r2SCANh gives Ag$_{8}$Al$_{7}$O$_{12}$(AsO$_{4}$) in P1, no. 1 a net magnetic moment μ of 0.0 Bohr magnetons per atom.
HSE06 predicts that CuIn3Se5 in Fdd2 has a theoretical energy gap of 1.0 eV. As measured, CuIn3Se5 (phase not stated) has a band gap of 1.23 eV.
r2SCAN gives YIrGa in Pnma, no. 62 an average volume per atom of 19 Å3/atom.
r2SCAN gives In$_{10}$Si$_{2}$O$_{19}$ in Pm, no. 6 a ρ$_{calc}$ of 5.59 g/cm^3, an energy above the convex hull of competing phases of 206 meV/atom and an E$_{coh}$ of 4.69 eV atom⁻¹.
r2SCAN predicts that Sc$_{3}$SiS$_{2}$ in C2/m, no. 12 has a modulus of rigidity of 64 GPa and a Young's modulus of elasticity of 157 GPa.
ensemble Monte Carlo (on r2SCAN's valleys corrected by HSE06) predicts that Be$_{2}$PN$_{3}$ in Cmc2$_{1}$, no. 36 (bands: hse06, direction: fastest, kelvin: 300, field: 100, length: 50) has a maximum electron drift velocity of 1.93 10⁷ cm/s, an E-field to attain 90% of max. electron velocity of 250 kV/cm, an electron velocity roll-off from the peak field E$_{p}$ to 2E_p of 5 %, an electron drift velocity at 100 kV/cm of 1.48 10⁷ cm/s, an average electron energy at 100 kV/cm of 0.071 eV and an average electron velocity over the first 50 nm at 100 kV/cm of 1.38 10⁷ cm/s.
r2SCAN+rVV10 gives KSbTe$_{2}$(10$\bar{1}$1) surface in R$\bar{3}$m, no. 166 a specific surface energy of 0.3 J/m².
r2SCAN predicts that BiIrO$_{4}$ in P2$_{1}$/c, no. 14 has a ρ$_{calc}$ of 10.18 g/cm^3, an energy above the convex hull of competing phases of 29 meV/atom, an E$_{coh}$ of 4.45 eV atom⁻¹ and a Fermi-level density of states of 0.43 per eV per atom.
r2SCANh gives Ba$_{7}$RhTa$_{16}$O$_{48}$ in C2/m, no. 12 a ΔE$_{f}$ of -3.1 eV atom⁻¹.
r2SCAN+rVV10 predicts that InBi(001) surface in P4/nmm, no. 129 has a work function Φ of 4.5 eV.
r2SCAN gives the (010) surface of V2SiO5 in P-1 a specific surface energy of 1.1 J/m².
HSE06 gives Cs$_{2}$MgF$_{4}$ in I4/mmm, no. 139 a theoretical energy gap of 8.4 eV.
r2SCAN+U gives the (010) surface of Mn2V3O8 in Pca21 (on: anion) an energy of adsorption E$_{ad}$ of H bound to an anion of -0.73 eV.
HSE06 gives Na3Sr3Bi2P in P-62m a theoretical energy gap of 1.2 eV.
r2SCAN gives MnCuAl$_{2}$ in P4/mmm, no. 123 a mean energy for a set of vacant lattice sites of 0.71 eV.
r2SCAN+rVV10 predicts that La$_{5}$RuTe$_{4}$(100) surface in I4/m, no. 87 has a specific surface energy of 0.7 J/m².
r2SCAN predicts that La$_{2}$Pd$_{6}$P$_{3}$ in P$\bar{6}$2m, no. 189 has a ΔE$_{f}$ of -1.0 eV atom⁻¹.
r2SCAN predicts that RbCo3O6 in C2/m has an average volume per atom of 14 Å3/atom.
r2SCANh predicts that BaGaN in C2/m, no. 12 has an average volume per atom of 24 Å3/atom.
r2SCAN predicts that Y$_{2}$Zn$_{7}$Al(112) surface in P$\bar{4}$m2, no. 115 (remark: on (112), N next to Y, H to Y and Zn) has a NH$_{3}$ dissociation barrier relative to the adsorbed molecule at the r2SCAN level of 1.17 eV, a r²SCAN barrier height E$_{b}$ for dissociative chemisorption of gaseous NH$_{3}$ of 0.04 eV and a r2SCAN transition-state energy for NH$_{3}$ dissociation of 0.038 eV.
r2SCAN predicts that fcc Zr(110) surface has a specific surface energy of 1.7 J/m². Experiment gives Zr (α (hcp), P63/mmc) a mean surface energy of 1.9 J/m².
r2SCAN gives NiPt$_{7}$N$_{16}$ in R$\bar{3}$, no. 148 a net magnetic moment μ of 0.0 Bohr magnetons per atom.
r2SCAN+rVV10 predicts that InAsS$_{4}$ in I$\bar{4}$, no. 82 has a ρ$_{calc}$ of 3.48 g/cm^3, an energy above the convex hull of competing phases of 84 meV/atom and an E$_{coh}$ of 3.31 eV atom⁻¹.
HSE06 gives Cu$_{2}$CdGeSe$_{2}$S$_{2}$ in C2, no. 5 a HSE06 hole complexity factor of 1.3, a HSE06 hole effective mass along the lightest direction of 0.42 m0, a maximum effective mass of holes over all directions with the HSE06 hybrid functional of 1.34 m0, a min[E$_{VB1}$(k) − E$_{VB2}$(k)] for the top two valence bands near the VBM (HSE06) of 0.05 eV, an assured valence-band Fermi surface complexity factor N$_{v}$*K* from HSE06 of 1.3 and an assured hole DOS mass m$_{dh}$ calculated with the HSE06 hybrid functional of 0.79 m0.